compound, symmetry, theory, thermal expansion coefficient along the c axis at room temperature from a machine-learned potential [ppm/°C]
orthorhombic TaIrSi, Pnma, "a learned potential, quasi-harmonic to first order, on a structure that the potential relaxed and DFT didn't", 6.4
Sc2GaS4, R-3m, "a learned potential, quasi-harmonic to first order, on a structure that the potential relaxed and DFT didn't", 5.6
NiBi, P63/mmc, "a learned potential, quasi-harmonic to first order, on a structure that the potential relaxed and DFT didn't", 15.8
SiOS, I-43m, "a learned potential, quasi-harmonic to first order, on a structure that the potential relaxed and DFT didn't", 5.1
tetragonal Re2Os2Al3, I4/mmm, "a learned potential, quasi-harmonic to first order, on a structure that the potential relaxed and DFT didn't", 6.6
cubic Mg3NbNi8Ga3Ge, Pm-3m, "a learned potential, quasi-harmonic to first order, on a structure that the potential relaxed and DFT didn't", 15.2
hexagonal LaAlTeO6, P6_322, "a learned potential, quasi-harmonic to first order, on a structure that the potential relaxed and DFT didn't", 3.1
LaSe, Fm-3m, "a learned potential, quasi-harmonic to first order, on a structure that the potential relaxed and DFT didn't", 10.4
tetragonal Y2Zr3W3N12, I4_1/acd, "a learned potential, quasi-harmonic to first order, on a structure that the potential relaxed and DFT didn't", 5.9
tetragonal TaRe4Al4, I4/mmm, "a learned potential, quasi-harmonic to first order, on a structure that the potential relaxed and DFT didn't", 8.1
orthorhombic ReIrSi4, Cmce, "a learned potential, quasi-harmonic to first order, on a structure that the potential relaxed and DFT didn't", 6.8